Crystal  Case  Method  Remark  Result
GaSb (F-43m) with Y replacing 3.12% of the Ga atoms (5.5×10²⁰ cm⁻³)  periodic neutral dopants, r2SCAN+rVV10 lattice of the undoped material, dopant site symmetry 3m, SOC not included  TASK on r2SCAN geometries  not checked against measurements; another form is close in energy, and other methods may prefer it  VBM energy of the doped crystal relative to the pristine VBM, after alignment at the host cores 0.057 eV; retained spectral weight at the valence band maximum (VBM) 94 %; Y character of the VBM 1.6 %; energy shift of the bottom of the conduction band on doping, with the cores of the host atoms lined up 0.069 eV; Bloch spectral weight of the CB edge 85 %; yttrium character of the conduction band edge 0.5 %
heavily Ge-doped In2O3 (Ia-3) with 1.56% substitution on the In sublattice (4.8×10²⁰ cm⁻³)  dopants: neutral and periodic, site neighbors: 6 O, lattice: undoped r2SCAN, site symmetry: -3, SOC: off  r²SCAN  not checked against measurements; another form is close in energy, and other methods may prefer it  VBM energy of the doped crystal relative to the pristine VBM, after alignment at the host cores -0.006 eV; retained spectral weight at the valence band maximum (VBM) 95 %; Ge character of the VBM 0.0 %; energy shift of the bottom of the conduction band on doping, with the cores of the host atoms lined up -0.059 eV; Bloch spectral weight of the CB edge 99 %; germanium character of the conduction band edge 1.1 %